At the r²SCAN+rVV10 level, the reaction N2H4(g) → N2H3* + H* (dissociative adsorption; N2H3 goes to the Al atom and H to the N atom) at two bonded surface atoms (bare Al and bare N) on clean AlN(10-10) surface (periodic surface cell, 1.23 nm²) shows a N-Al bond length of the newly formed bond in the product of 1.88 Å and a H-N bond length of the newly formed bond in the product of 1.02 Å.